Computed values

NaCuC2 in P4/mmm, no. 123, +0.5% strain applied along the [100] axis
functional: r2SCAN+D4
lowest optical phonon at the zone centre (negative if imaginary): 100.1 cm⁻¹